Calculations on NiAgCo2 in P4mm with DFT-PBE yield a volume of 12.6 Å³ per atom.

Calculations on FePtCo6 in P4/mmm with EAM (force field) yield a bulk modulus of 175 GPa.

With DFT-PBE, we obtain for tetragonal vanadium nitride V₂N in #136 (lattice parameters set to Ti₂N values) a mean distance to the nearest neighbour of 2.075 Å and a mean distance from the V site to its 3 nearest neighbours of 2.081 Å.

With SevenNet-0 (machine-learned potential), we obtain for tetragonal strontium niobium titanium oxide Sr₂NbTiO₆ in #123 (under 4 GPa pressure) a volume of 12.7 Å³ per atom.

With DFT-PBE, we obtain for a 2D slab of MoSTe (remark: doubtful) a mean electron effective mass of 0.71 electron masses.

With DFT (LDA), we obtain for a 2D slab of ordered GaSe₀.₂₅S₀.₇₅ (uniaxial strain εyy = +0.8%, y in-plane and ⊥ shortest lattice vector) (remark: doubtful) an electron affinity of 4.07 eV.

Calculations on tetragonal silver scandium fluoride AgScF₄ in #123 (under 4 GPa pressure) with r2SCANh yield a calculated smallest direct gap of 3.973 eV.

With rev-vdW-DF2, we obtain for rhombohedral MnBi₂P₂I₂ in #166 (ε_biax = -1.5% in the (0001) plane) a net magnetic moment of 0.70 μB per atom.

With PET-OMAD-S (machine-learned potential), we obtain for tetragonal CGeSi₁₄ in #111 a lowest optical phonon at the zone centre (negative if imaginary) of 96.23 cm⁻¹.

With EAM (force field), we obtain for hexagonal Pd-Fe compound PdFe in #187 a lowest optical phonon at the zone centre (negative if imaginary) of 103.8 cm⁻¹.

With MACE-MPA-0+D3(BJ) (machine-learned potential), we obtain for tetragonal ordered Sc₀.₂₅In₀.₅Al₀.₂₅N in #111 a formation energy of -0.79 eV per atom.

With PET-OMat-S (machine-learned potential), we obtain for cubic iron germanide Fe₃Ge in #221 ([110] axis strained uniaxially by -1%) an energy relative to the unstrained cell of 0.720 meV/atom and a uniaxial stress, positive in tension of -1.982 GPa.

With PET-OMat-S (machine-learned potential), we obtain for orthorhombic Fe-Co-Ni compound Fe₂Co₃Ni₃ in #47 a formation energy of -0.05 eV per atom.

With MACE-MPA-0 (machine-learned potential), we obtain for triclinic Y₄MnCuTi₂O₁₂ in #2 (ε_biax = -3% in the (001) plane) an energy relative to the unstrained cell of 16.97 meV/atom and a mean in-plane stress, positive in tension of -6.744 GPa.

Calculations on Mg2AgCd in Fm-3m (-1% uniaxial strain along [111]) with DFT (LDA) yield a volume of 18.0 Å³ per atom.

With rev-vdW-DF2, we obtain for a 2D slab of GeSb₂S₄ a lattice constant a of 3.841 Å, a mean distance to the nearest neighbour of 2.656 Å, a height between the outermost atoms of 10.06 Å, a shortest distance from S to its first shell of neighbours of 2.510 Å and a longest distance from S to its first shell of neighbours of 2.887 Å.

With MACE-MPA-0 (machine-learned potential), we obtain for cubic ordered AlAs₀.₂₅P₀.₇₅ in #215 (ε_biax = +0.75% in the (111) plane) a lowest optical phonon at the zone centre (negative if imaginary) of 127.1 cm⁻¹.

Calculations on rhombohedral Bi₂Te₂Se in #160 ([11̄00] axis strained uniaxially by +1.6%) with GLLB-SC yield a mean electron effective mass of 0.13 electron masses.

With DFT (r2SCAN), we obtain for trigonal magnesium beryllium phosphide MgBe₂P₂ in #164 (remark: without LO-TO splitting) a highest zone-center phonon frequency of 530 cm⁻¹.

With DFT (LDA), we obtain for tetragonal ordered CaHf₀.₅Zr₀.₅O₃ in #123 a mean electron effective mass of 0.49 electron masses.

With DFT-PBE, we obtain for monoclinic AsSb₃ in #8 (ε_biax = +1% in the (100) plane) (remark: doubtful) a density of states within about 0.2 eV of the Fermi level of 0.062 states/eV per atom.

With MACE-MPA-0 (machine-learned potential), we obtain for trigonal Zn₃SSeTe in #156 (ε_biax = -1% in the (0001) plane) a volume of 24.1 Å³ per atom.

With DFT-PBEsol, we obtain for a sheet of In2TeSe a calculated smallest direct gap of 1.127 eV.

With DFT-PBE, we obtain for orthorhombic ordered SrHf₀.₅Ti₀.₅O₃ in #38 a lattice constant a of 8.001 Å, a lattice constant b of 5.765 Å, a lattice constant c of 5.819 Å, a density of 6.156 g/cm³ and a mean distance to the nearest neighbour of 2.087 Å.